formula; space group; case; theory; remark; result
a free-standing (001) film of 4 cation layers cut from tetragonal (P42/nmc) Hf0.5Zr0.5O2; -; indexed on a 3.6 × 3.6 × 5.2 Å cell, Hf and Zr in alternate planes, in-plane lattice relaxed, with areas as cut, bare; PBEsol on r2SCAN+rVV10 geometries; "not checked against measurements; the film left that phase as it relaxed, and what it became depends on the search"; "excess energy per surface area (mean of both faces, relative to the crystal) 0.879 J/m²; energy relative to the bulk monoclinic (P21/c) phase 458.3 meV per cation; magnitude of the difference between its faces' vacuum levels 0.00 eV"
amorphous InGaZnO4 with 6.9 OH per nm²; -; etch step *Ga + *OH + HI(g) → *Ga-I + H2O(g) (HI turning OH into H2O, with its I going to Ga), 1.16 nm² cell; r2SCAN+rVV10; "not checked against measurements; one patch of a glass that a learned potential made; the surface is metastable, as it has a lower form"; "adsorption energy before reaction (negative if bound) -0.48 eV; reaction energy (from the separated reactants to the separated products) -0.99 eV; reaction energy (from the separated reactants to the adsorbed products, before desorption) -1.70 eV; desorption energy of the gaseous product 0.71 eV"
amorphous Al2O3 capped with amorphous HfO2; -; "O atom (bonded to 3 Al at 1.74 to 1.85 Å; 2.4 Å from the defect's centre; 3.0 Å into the amorphous Al2O3 from the interface) at an O vacancy (charge 0; 1.9 Å into the amorphous Al2O3 from the interface) in a stack"; r2SCAN ΔSCF on HSE06 geometries; "atoms' shifts narrowly missed their lab check; one small model of the interface; the band offset between the layers probably has the wrong sign"; core-level O 1s binding-energy shift (relative to the mean line inside the amorphous HfO2 without the defect) 0.78 eV
isolated neutral Ne–Ag atom pair; -; lowest electronic state found, relative to the separate atoms; scalar-relativistic r2SCAN; not checked against measurements; "interaction energy (0.2 Å apart) 8722.5 eV; interaction energy (0.25 Å apart) 5366.3 eV; interaction energy (0.3 Å apart) 3507.6 eV; interaction energy (0.35 Å apart) 2423.8 eV; interaction energy (0.4 Å apart) 1744.9 eV; interaction energy (0.45 Å apart) 1272.5 eV"
a-In-Ga-O (cation ratio In:Ga = 1:1); -; "O atom (bonded to 2 In and 2 Ga; 2.88 Å from the defect) at interstitial H (charge -1; as H on metal; nearest metals Ga at 1.6 Å, Ga at 2.0 Å, Ga at 2.8 Å, In at 3.2 Å and In at 3.2 Å)"; LAK on r2SCAN geometries; "such values missed their lab check; a learned potential made the glass; usually not the lowest form at this charge"; quadrupole coupling C_Q of ¹⁷O 0.59 MHz
amorphous phase of In-Ga-Zn-O with 3:1:1 cation stoichiometry; -; "O atom (bonded to 4 In; 2.75 Å from the defect) at interstitial H (charge -1; as H on metal; nearest metals In at 2.0 Å, In at 2.0 Å, In at 2.8 Å, In at 2.9 Å and In at 3.0 Å)"; HSE06 on r2SCAN geometries; "such values missed their lab check; a learned potential made the glass; usually not the lowest form at this charge; includes a lasting rearrangement of the glass"; quadrupole coupling C_Q of ¹⁷O 2.15 MHz
zinc-blende GeSi; F-43m; interstitial Ni, ordered model, neutral; HSE06; -; "distance from Ni to Si (the 3 nearest Si) 2.30 Å; distance from Ni to Ge (the 3 nearest Ge) 2.43 Å"
trigonal lithium metaniobate; -; H interstitial defect; r2SCAN; -; "Bader charge of the H atom (defect charge +1) 0.60 e; Bader charge of the H atom (defect charge -1) -0.35 e"
free-electron attachment to vapor-phase NFBr2 releasing one bromine atom and leaving NFBr⁻ as a loosely bound adduct of its fragments; -; -; CCSD(T)//ωB97X-D3(BJ); not checked against measurements; thermochemical threshold energy at 0 K -0.78 eV
an isolated pair of neutral Cl and Pt atoms; -; lowest electronic state found, classical scattering by the repulsive part of the potential, by centre-of-mass energy; scalar-relativistic CCSD(T); not checked against measurements; "momentum-transfer cross section (at 100 eV) 4.06 Å²; momentum-transfer cross section (at 300 eV) 2.61 Å²; momentum-transfer cross section (at 1000 eV) 1.43 Å²"
near-interfacial V_O defect with one F atom added, a-SiO2 on a-InGaZnO4; -; 3.3 Å into the amorphous InGaZnO4 from interface 1; HSE06; "one site in one model; shallow levels aren't counted"; stable charge across the gap of amorphous InGaZnO4 1 e
α-aluminum(III) oxide; R-3c, No. 167; Cd-for-Al substitution, charge -1, no free-carrier scattering, 1e20 defects/cm³, averaged over directions; r2SCAN + T-matrix and Boltzmann transport; "this method missed its lab check on dopants that give free carriers; the defect's scattering is probably a little low; may not be converged in the phonon mesh"; "lattice thermal conductivity at 300 K (free paths limited by boundaries to 20 nm) 10.9 W/(m K); lattice thermal conductivity at 300 K (free paths limited by boundaries to 100 nm) 16.6 W/(m K); lattice thermal conductivity at 300 K (free paths limited by boundaries to 1000 nm) 23.2 W/(m K)"
HfF3⁻ formation by electron attachment to gas-phase HfF4 with loss of a neutral fluorine atom; -; -; ωB97M-V//ωB97X-D3(BJ); not checked against measurements; thermochemical threshold energy at 0 K 5.70 eV
gaseous Hf(NEtMe)⁺; -; singlet, cation of: (ethylmethylamido)hafnium; ωB97X-D3(BJ); -; Hf-N distance 1.907 Å
amorphous In-Ga-Zn oxide (In:Ga:Zn = 2:2:1); -; "O atom (bonded to 3 In and 1 Ga; 3.09 Å from the defect) at interstitial H (charge -1; as a hydroxyl; nearest metals Ga at 2.6 Å, In at 2.6 Å, Ga at 2.6 Å, In at 2.7 Å and Ga at 3.1 Å)"; HSE06 on r2SCAN geometries; "such values missed their lab check; a learned potential made the glass; it may ionize in a larger cell; metals trap two of the electrons, and in HSE06 such forms are almost never as stable as charge +1"; quadrupole coupling C_Q of ¹⁷O 2.61 MHz
β-Si3N4(0001) with NH2 and NH coverages of 6.0 and 6.0 nm⁻²; -; "etch step (*N)2(*NH)SnF + HF(g) → (*N)2SnF2···*NH2 (HF adding across the Sn-N back bond (to *NH); Sn in place of the reacting Si atom), 1.50 nm² cell"; HSE06-D3(BJ)//r2SCAN+rVV10 with a CCSD(T) cluster correction; not checked against measurements; "adsorption energy before reaction (negative if bound) -0.71 eV; reaction energy (from the separated reactants to the product) -1.02 eV"
reaction RhCp(CO)2* → RhCp(CO)* + CO* on Rh(111) precovered with 1.3 (Cp) per nm²; -; 1.57 nm² cell; harmonic transition-state theory on optB88-vdW//rev-vdW-DF2; "the same calculation in rev-vdW-DF2 missed its lab check on clean surfaces' barriers; may be too fast, as any rise to the separated fragments isn't counted"; log10 of the reaction probability per collision from the gas (300 °C, if the layer doesn't block it) 0.0
a-In-Zn-O (cation ratio In:Zn = 1:1); -; nearest metal to an H on metal at an O vacancy holding one H (charge +1); HSE06 on r2SCAN geometries; "such values missed their lab check, which had only other elements; a learned potential made the glass; some sites include a lasting rearrangement of the glass"; "size of the quadrupole coupling C_Q of ¹¹⁵In (mean over 6 sites where that is In) 226 MHz; size of the quadrupole coupling C_Q of ¹¹⁵In (lowest of 6 sites where that is In) 167 MHz; size of the quadrupole coupling C_Q of ¹¹⁵In (highest of 6 sites where that is In) 269 MHz; scatter (1σ) of the size of the quadrupole coupling C_Q of ¹¹⁵In (over 6 sites where that is In) 41 MHz"
Ga dissolved interstitially in a-SiCN:H with 21% H; -; charge 0, mean over cells; r2SCAN; "not checked against measurements; the glass is a bond-switching model; charge or spin leaves the guest in some cells; the guest binds to a flaw of the glass in some cells"; barrier to migrate 10 Å from its lowest site 3.52 eV
bare Ru(0001) surface; -; "reaction HfCpCl3 → Hf(C5H5)Cl2* + Cl* (HfCpCl3 = trichloro(cyclopentadienyl)hafnium) at a full inhibitor layer of (dimethylamino)trimethylsilane (bound by SiMe3(NMe2) → SiC5H14N* + ½ H2; 1.9 per nm²), less one molecule per cell,, 1.57 nm² cell, gas at 10 Pa"; transition-state theory on optB88-vdW//r2SCAN+rVV10; "not checked against measurements; an unconfirmed saddle; with estimated vibrations"; "Arrhenius activation energy of the reaction from the adsorbed state (250 °C) 0.24 eV; log10 of the rate constant of the reaction from the adsorbed state in s⁻¹ (250 °C) 10.8; log10 of the reverse rate constant in s⁻¹ (250 °C) 10.2; log10 of the forward rate per site in s⁻¹, ignoring the reverse reaction (250 °C) 4.1"
Zn-Hf codoped zincblende GaN with 12.5% and 12.5% of the cations replaced, respectively; -; stress-free, one quasi-random Ga36Zn6Hf6N48 cell; r2SCAN+rVV10; -; "mean Bader charge of Ga 1.64 e; mean Bader charge of Hf 2.31 e; mean Bader charge of Zn 1.09 e; mean Bader charge of N -1.66 e"
the gas-phase dissociation RuCpEt(CO)⁺ → RuCpEt + CO⁺; -; -; ωB97M-V//ωB97X-D3(BJ); not checked against measurements; dissociation energy at 0 K 9.23 eV
MoO2 adsorbed on Mo(110) with an Si precoverage of 16.9 nm⁻²; -; 1.12 nm² cell; rev-vdW-DF2; -; "shortest bond from adsorbate Mo to surface Si 2.50 Å; shortest bond from adsorbate O to surface Si 1.63 Å; longest Mo-O bond length within the adsorbate 2.04 Å"
Si–H bond cleavage in SiH2F-H by OH⁻ in aqueous solution; -; 3 further explicit waters, etchant at 1 mol/L, associative path; ωB97M-V/SMD//B3LYP-D4; this method missed its lab check; "electronic energy of the reactant complex relative to the separated reactants -15.0 kJ/mol; electronic energy of the intermediate relative to the separated reactants (adduct) -87.7 kJ/mol; electronic energy of the second transition state relative to the separated reactants (Si-H breaks and 2 H transfers) -19.7 kJ/mol; electronic energy of the product complex relative to the separated reactants -137.0 kJ/mol"